{"formula": "rhombohedral La₆NbO₁₂(101̄1) surface", "sg": "#148", "case": "13.2 Å film", "xc": "r²SCAN+D3(BJ)-ATM", "work function φ [eV]": 5.41}